First-principles data

MS0 gives Ruddlesden-Popper Sr3Fe2O6 (space group I4/mmm, No. 139) (remark: not the ground state) a DOS within ~0.4 eV of EF of 0.223 states/eV per atom, a spin polarization near the Fermi level of -32.87 % and a highest spin moment of any atom of 2.715 μB. PET-OMAD-S (machine-learned potential) predicts that BaRu (space group P63/mmc) has a formation energy from the elements of 0.5 eV per atom.